Simulation summary

| formula | symmetry | functional | result |
|---|---|---|---|
| tetragonal Th$_{5}$PSe$_{4}$ | I4/mmm | r2SCAN+rVV10 | imaginary part of the dielectric constant due to interband transitions at 3 eV 4.6; imaginary part of the dielectric constant due to interband transitions at 5 eV 6.2 |
| hexagonal MgCo$_{2}$Al$_{9}$ | P6/mmm | r²SCAN | imaginary part of the dielectric constant due to interband transitions at 3 eV 24; imaginary part of the dielectric constant due to interband transitions at 5 eV 5.4 |
| rhombohedral Ta$_{3}$V$_{3}$Rh$_{2}$ | R32 | r²SCAN | imaginary part of the dielectric constant due to interband transitions at 0.5 eV 99; imaginary part of the dielectric constant due to interband transitions at 0.75 eV 79; imaginary part of the dielectric constant due to interband transitions at 1 eV 52; imaginary part of the dielectric constant due to interband transitions at 1.25 eV 50; imaginary part of the dielectric constant due to interband transitions at 1.5 eV 52; imaginary part of the dielectric constant due to interband transitions at 2 eV 43 |
| tetragonal Ag$_{2}$ZnSn | P4/mmm | r²SCAN | imaginary part of the dielectric constant due to interband transitions at 3 eV 6.5; imaginary part of the dielectric constant due to interband transitions at 5 eV 4.4 |
| Ti6Sn2C | Fm-3m | r²SCAN | imaginary part of the dielectric constant due to interband transitions at 0.5 eV 118; imaginary part of the dielectric constant due to interband transitions at 0.75 eV 29; imaginary part of the dielectric constant due to interband transitions at 1 eV 30; imaginary part of the dielectric constant due to interband transitions at 1.25 eV 22; imaginary part of the dielectric constant due to interband transitions at 1.5 eV 22; imaginary part of the dielectric constant due to interband transitions at 2 eV 18 |
| cubic PaRu$_{3}$H | Pm$\bar{3}$m | r²SCAN | imaginary part of the dielectric constant due to interband transitions at 0.5 eV 7.6; imaginary part of the dielectric constant due to interband transitions at 0.75 eV 56; imaginary part of the dielectric constant due to interband transitions at 1 eV 66; imaginary part of the dielectric constant due to interband transitions at 1.25 eV 36; imaginary part of the dielectric constant due to interband transitions at 1.5 eV 26; imaginary part of the dielectric constant due to interband transitions at 2 eV 20 |
| HfZrNi4Ga2 | P-6m2 | r²SCAN | imaginary part of the dielectric constant due to interband transitions at 0.5 eV 20; imaginary part of the dielectric constant due to interband transitions at 0.75 eV 31; imaginary part of the dielectric constant due to interband transitions at 1 eV 24; imaginary part of the dielectric constant due to interband transitions at 1.25 eV 18; imaginary part of the dielectric constant due to interband transitions at 1.5 eV 16; imaginary part of the dielectric constant due to interband transitions at 2 eV 11 |
| MnZr2N3 | Immm | r²SCAN | imaginary part of the dielectric constant due to interband transitions at 3 eV 11; imaginary part of the dielectric constant due to interband transitions at 5 eV 9.9 |
| monoclinic Pd$_{2}$ZrTe$_{3}$ | P2$_{1}$/m | r2SCAN+rVV10 | imaginary part of the dielectric constant due to interband transitions at 3 eV 13; imaginary part of the dielectric constant due to interband transitions at 5 eV 6.5 |
| tetragonal TaNb$_{2}$Ga$_{2}$ | P4/mbm | r²SCAN | imaginary part of the dielectric constant due to interband transitions at 0.5 eV 43; imaginary part of the dielectric constant due to interband transitions at 0.75 eV 38; imaginary part of the dielectric constant due to interband transitions at 1 eV 28; imaginary part of the dielectric constant due to interband transitions at 1.25 eV 27; imaginary part of the dielectric constant due to interband transitions at 1.5 eV 25; imaginary part of the dielectric constant due to interband transitions at 2 eV 19 |
| cubic Mg$_{4}$Ir$_{7}$P$_{6}$ | Im$\bar{3}$m | r²SCAN | imaginary part of the dielectric constant due to interband transitions at 0.5 eV 21; imaginary part of the dielectric constant due to interband transitions at 0.75 eV 12; imaginary part of the dielectric constant due to interband transitions at 1 eV 13; imaginary part of the dielectric constant due to interband transitions at 1.25 eV 13; imaginary part of the dielectric constant due to interband transitions at 1.5 eV 13; imaginary part of the dielectric constant due to interband transitions at 2 eV 19 |
| orthorhombic LiAu$_{5}$ | Cmmm | r²SCAN | imaginary part of the dielectric constant due to interband transitions at 3 eV 7.8; imaginary part of the dielectric constant due to interband transitions at 5 eV 4.8 |
| CaMg5Ag6 | Immm | r²SCAN | imaginary part of the dielectric constant due to interband transitions at 3 eV 2.9; imaginary part of the dielectric constant due to interband transitions at 5 eV 2.7 |
| tetragonal SrLaPd$_{5}$Ge$_{2}$ | P4/mmm | r²SCAN | imaginary part of the dielectric constant due to interband transitions at 3 eV 11; imaginary part of the dielectric constant due to interband transitions at 5 eV 7.3 |
| rhombohedral Ba$_{5}$La$_{3}$Se$_{8}$ | R$\bar{3}$m | r2SCAN+rVV10 | imaginary part of the dielectric constant due to interband transitions at 0.5 eV 3.5; imaginary part of the dielectric constant due to interband transitions at 0.75 eV 1.2; imaginary part of the dielectric constant due to interband transitions at 1 eV 0.51; imaginary part of the dielectric constant due to interband transitions at 1.25 eV 0.60; imaginary part of the dielectric constant due to interband transitions at 1.5 eV 1.4; imaginary part of the dielectric constant due to interband transitions at 2 eV 0.88 |
| orthorhombic SrAu$_{2}$As$_{4}$ | Fddd | r2SCAN+rVV10 | imaginary part of the dielectric constant due to interband transitions at 0.5 eV 0.00; imaginary part of the dielectric constant due to interband transitions at 0.75 eV 0.99; imaginary part of the dielectric constant due to interband transitions at 1 eV 2.0; imaginary part of the dielectric constant due to interband transitions at 1.25 eV 2.6; imaginary part of the dielectric constant due to interband transitions at 1.5 eV 3.9; imaginary part of the dielectric constant due to interband transitions at 2 eV 9.9 |